V2Rh3Cu in No. 10 | r2SCAN+SOC | orbital contribution to the V magnetic moment with spins oriented along [1 0 −0.11]: 0.006 Bohr magnetons | V orbital moment for magnetization along the b axis: -0.001 Bohr magnetons